Compound; Symmetry; System; Functional; Surface energy [J/m2]
Nb4Ru; C2/m; (310) surface; DFT-r2SCAN; 2.6
Er2Te4O11; C2/c; (201) surface; DFT-r2SCAN; 0.5
Ti2Sn3O10; Cmm2, No. 35; (100)-oriented surface; r2SCAN+rVV10; 1.3
Al6Ge5; R-3c, No. 167; (10-11)-oriented surface; DFT-r2SCAN; 0.9